Computed values

Calculations on the reaction Ru(tmm)(CO)3 → Ru(tmm)(CO)2* + CO* (Ru(tmm)(CO)3 = tricarbonyl(trimethylenemethane)ruthenium) at a full inhibitor layer of 1,2,4-triazole (bound by triazole → C2H2N3* + ½ H2; 5.4 per nm²), less one molecule per cell, on bare Cu(111) (1.48 nm² cell) with optB88-vdW//r2SCAN+rVV10 (remark: not checked against measurements; a spectator ligand has slipped on or left its metal; the inhibitors move aside, over an unknown barrier) yield a reaction energy from the separated reactants to the adsorbed products of 0.77 eV. With rev-vdW-DF2//r2SCAN+rVV10, we obtain for the reaction Ru(tmm)(CO)3 → RuC7H6O3* (in which the surface's O-H bond parts; Ru(tmm)(CO)3 = tricarbonyl(trimethylenemethane)ruthenium) at a full inhibitor layer of aniline (bound by aniline + OH* → C6H6N* + H2O; 3.3 per nm²), less one molecule per cell, on hexagonal-phase La2O3(0001) hydroxylated to 10.0 OH groups/nm² (1.20 nm² cell) (remark: not checked against measurements; other bonds change too; the slab has a lower form; the surface has many forms, and lower ones may exist) a reaction energy from the separated reactants to the adsorbed products of -0.49 eV. With optB88-vdW//r2SCAN+rVV10, we obtain for the reaction N-H* + Hf(NMe2)4 → N-Hf(NMe2)3* + HNMe2 (Hf(NMe2)4 = tetrakis(dimethylamido)hafnium) on theta-TaN(0001), NH-terminated, with NH filling all sites of the next N layer (0.89 nm² cell) (remark: not checked against measurements; its electronic state is in doubt) a reaction energy from the separated reactants to the separated products of -0.91 eV and a reaction energy from the separated reactants to the separated products, with the surface annealed of -1.19 eV. With optB88-vdW//r2SCAN+rVV10, we obtain for the reaction MoO2Cl2 → MoO2Cl* + Cl* at a full inhibitor layer of aniline (bound by aniline → C6H6N* + H*; 3.6 per nm²), less one molecule per cell, on clean CoSi2(111) terminated by a Si-Co-Si trilayer (1.10 nm² cell) (remark: not checked against measurements) a reaction energy from the separated reactants to the adsorbed products of -2.92 eV. With r2SCAN+rVV10, we obtain for the reaction HfCl4 → HfCl3* + Cl* at a full inhibitor layer of pivalic acid (bound by tBuCOOH + OH* → C5H9O2* + H2O; 3.3 per nm²) on amorphous HfO2 with 6.7 OH per nm² (1.19 nm² cell) (remark: not checked against measurements; a product has no bond to the surface, and might desorb; a surface atom is drawn up, over an unknown barrier; one patch of a glass that a learned potential made) a reaction energy from the separated reactants to the adsorbed products of -0.09 eV. Calculations on the reaction [C6H5O3P]H* + HfCl4 → [C6H5O3P]HfCl3* + HCl at a full inhibitor layer of phenylphosphonic acid (bound by PhPO3H2 + OH* → PC6H6O3* + H2O; 3.4 per nm²) on amorphous SiO2 with 4.1 OH per 100 Å² of surface (1.45 nm² cell) with optB88-vdW//r2SCAN+rVV10 (remark: not checked against measurements; a chelated product may be lower; one patch of a glass that a learned potential made; the slab has a lower form) yield a reaction energy from the separated reactants to the separated products of 0.14 eV. With optB88-vdW//r2SCAN+rVV10, we obtain for the reaction O-H* + Hf(NEtMe)4 → O-Hf(NEtMe)3* + HNEtMe (Hf(NEtMe)4 = tetrakis(ethylmethylamido)hafnium) on hydroxylated wurtzite ZnO(0001), with 5.6 bridging OH per nm² (1.08 nm² cell) (remark: not checked against measurements; other bonds change too; the polar slab has an unscreened field) a reaction energy from the separated reactants to the adsorbed products of -3.41 eV, a reaction energy from the separated reactants to the separated products of -2.81 eV and an E_des of the gaseous product of 0.60 eV. Calculations on the reaction Rh(acac)3 → C15H20O6Rh* + H* (by C-H scission; Rh(acac)3 = tris(acetylacetonato)rhodium) at a full inhibitor layer of (dimethylamino)trimethylsilane (bound by SiMe3(NMe2) → SiC5H14N* + ½ H2; 1.9 per nm²), less one molecule per cell, on clean (0001) facet of Ru (1.57 nm² cell) with optB88-vdW//r2SCAN+rVV10 (remark: not checked against measurements) yield a reaction energy from the separated reactants to the adsorbed products of -1.99 eV. Calculations on the reaction O-H* + Hf(MeCp)2Me(OMe) → O-Hf(MeCp)2(OMe)* + CH4 (Hf(MeCp)2Me(OMe) = methoxo(methyl)bis(methylcyclopentadienyl)hafnium) on TiN(111) surface with a full O monolayer at bulk-continuation N sites, one in three O present as O-H (1.62 nm² cell) with optB88-vdW//r2SCAN+rVV10 (remark: not checked against measurements) yield a reaction energy from the separated reactants to the adsorbed products of -2.20 eV, a reaction energy from the separated reactants to the separated products of -1.92 eV and an E_des of the gaseous product of 0.28 eV. With ωB97M-V//r2SCAN+rVV10, we obtain for the reaction Co(C5H5)* + H2 → CoH* + CpH on amorphous Al2O3 with 7.2 OH per nm² after the reaction O-H* + CoCp2 → O-Co(C5H5)* + CpH (1.11 nm² cell) (remark: not checked against measurements; its electronic state is in doubt; one patch of a glass that a learned potential made; the precursor's own reaction is doubtful; the reference surface isn't in its lowest form; the reference surface relaxed to a lower form; the slab has a lower form; the surface rearranged as it relaxed) a reaction energy from the separated reactants to the adsorbed products of 1.06 eV, a reaction energy from the separated reactants to the separated products of 0.88 eV and an E_des of the gaseous product of -0.18 eV. With r2SCAN+rVV10, we obtain for the reaction O-H* + HfCl4 → O-HfCl3* + HCl at a full inhibitor layer of pyridine (bound by pyridine → C5H4N* + H*; 2.0 per nm²) on amorphous MoO3 with 4.1 OH per nm² (a model of molybdenum's native oxide) (1.46 nm² cell) (remark: not checked against measurements; a structure isn't fully relaxed; one patch of a glass that a learned potential made) a reaction energy from the separated reactants to the adsorbed products of -1.39 eV. With rev-vdW-DF2//r2SCAN+rVV10, we obtain for the reaction Mo(MeCp)(CO)2(NO) → O* + C8H7MoNO2* (Mo(MeCp)(CO)2(NO) = dicarbonyl(methylcyclopentadienyl)(nitrosyl)molybdenum) at a full inhibitor layer of aniline (bound by aniline → C6H6N* + ½ H2; 2.7 per nm²) on clean (110) facet of W (1.48 nm² cell) (remark: not checked against measurements; a product has no bond to the surface, and might desorb) a reaction energy from the separated reactants to the adsorbed products of -2.32 eV. Calculations on the reaction MoH(MeCp)(CO)(NO)* + H2 → MoH2(CO)(NO)* + MeCpH on Si(100)-(2×1), with one H on each dimer atom, carrying the product of Mo(MeCp)(CO)2(NO) → Mo(MeCp)(CO)(NO)* + CO (1.18 nm² cell) with optB88-vdW//r2SCAN+rVV10 (remark: not checked against measurements; other bonds change too) yield a reaction energy from the separated reactants to the adsorbed products of 1.27 eV and an E_des of the gaseous product of 1.85 eV. With optB88-vdW//r2SCAN+rVV10, we obtain for the reaction Ru(PhEt)(Et-chd·H)* + H2 → RuH(PhEt)(Et-chd·H)* + H* (with that H on an atom that held the fragment) on β-Si3N4(0001) with 6.0 OH and 6.0 NH per nm², carrying the product of O-H* + Ru(PhEt)(Et-chd) → O-Ru(PhEt)(Et-chd·H)* (1.50 nm² cell) (remark: not checked against measurements; a product has no bond to the surface, and might desorb; other bonds change too; the slab has a lower form) a reaction energy from the separated reactants to the adsorbed products of -0.64 eV. With optB88-vdW//r2SCAN+rVV10, we obtain for the reaction MoO2Cl2 → MoO2Cl* + Cl* at a full inhibitor layer of pyridine (bound by pyridine → C5H4N* + ½ H2; 4.2 per nm²) on clean (111) facet of Pt (1.67 nm² cell) (remark: not checked against measurements; the inhibitors move aside, over an unknown barrier) a reaction energy from the separated reactants to the adsorbed products of -0.54 eV. Calculations on the reaction Ru(C5H5)(CO)2* + H2 → RuH(CO)2* + CpH on amorphous Ta2O5, 4.7 OH per nm², after the RuCpEt(CO)2 reaction O-H* + RuCpEt(CO)2 → O-Ru(C5H5)(CO)2* + C2H6 (1.27 nm² cell) with rev-vdW-DF2//r2SCAN+rVV10 (remark: not checked against measurements; one patch of a glass that a learned potential made; other bonds change too; the gaseous product is hardly bound there; the slab has a lower form) yield a reaction energy from the separated reactants to the adsorbed products of 1.11 eV. With rev-vdW-DF2//r2SCAN+rVV10, we obtain for the reaction MoCl5 → MoCl4* + Cl* at a full inhibitor layer of aniline (bound by aniline + OH* → C6H6N* + H2O; 3.8 per nm²) on OH-terminated disordered RuO2 layer on Ru(0001) at 3.8 OH/nm², modelling native ruthenium oxide (1.57 nm² cell) (remark: not checked against measurements; its electronic state is in doubt; one patch of a glass that a learned potential made) a reaction energy from the separated reactants to the adsorbed products of -0.53 eV. With r2SCAN+rVV10, we obtain for the reaction O-H* + MoO2(acac)2 → O-MoO2(acac)* + Hacac (MoO2(acac)2 = bis(acetylacetonato)dioxomolybdenum) on Cu2O(100) with 5.6 bridging OH per nm² (a model of copper's native oxide) (1.43 nm² cell) (remark: not checked against measurements) a reaction energy from the separated reactants to the separated products of -0.83 eV. Calculations on the reaction SiH3Cl → SiH3* + Cl* (opening one of the surface's Si-Ge bonds) on Si0.5Ge0.5(100)-(2×1), with one Cl on each dimer atom (1.22 nm² cell) with r2SCAN+rVV10 (remark: not checked against measurements; one random arrangement of the alloy) yield a reaction energy from the separated reactants to the adsorbed products of 1.09 eV. With optB88-vdW//r2SCAN+rVV10, we obtain for the reaction C8H17S* + H2 → OctSH + H* at a full inhibitor layer of 1-octanethiol (bound by OctSH → C8H17S* + ½ H2; 5.9 per nm²) on clean (110) facet of Mo (1.54 nm² cell) (remark: r2SCAN+rVV10 missed its lab check on layers' densities and losses) a reaction energy from the separated reactants to the adsorbed products of 0.28 eV, a reaction energy from the separated reactants to the separated products of 3.13 eV and an E_des of the gaseous product of 2.85 eV. With optB88-vdW//r2SCAN+rVV10, we obtain for the reaction O-H* + RuCp2 → O-Ru(C5H5)* + CpH (RuCp2 = bis(cyclopentadienyl)ruthenium) on amorphous InGaZnO4 with 6.9 OH per nm² (1.16 nm² cell) (remark: not checked against measurements; one patch of a glass that a learned potential made; the slab has a lower form) a reaction energy from the separated reactants to the adsorbed products of -0.08 eV, a reaction energy from the separated reactants to the separated products of 1.56 eV, a reaction energy from the separated reactants to the separated products, with the surface annealed of 1.39 eV and an E_des of the gaseous product of 1.65 eV.